Computed values

r2SCAN+SOC run on Mg3Y3Au2Ga (P-62m), (10-10) surface, 13.1 Å film finished: density of electronic states g(E) within roughly 0.2 eV on either side of the Fermi level = 0.674 states/eV per atom
DFT (PBEsol) run on Co2PtCu2(110) surface (No. 71), thickness t = 4.2 Å finished: density of electronic states g(E) within roughly 0.2 eV on either side of the Fermi level = 0.962 states/eV per atom, spin polarization near the Fermi level = -61.39 %, highest spin moment of any atom = 1.821 μ_B
HSE06 hybrid DFT run on MgZr2N(11-20) surface (No. 160), thickness t = 6.5 Å finished: density of electronic states g(E) within roughly 0.2 eV on either side of the Fermi level = 0.606 states/eV per atom
r2SCAN meta-GGA run on In4PSb3 (R3m) finished: density of electronic states g(E) within roughly 0.2 eV on either side of the Fermi level = 0.037 states/eV per atom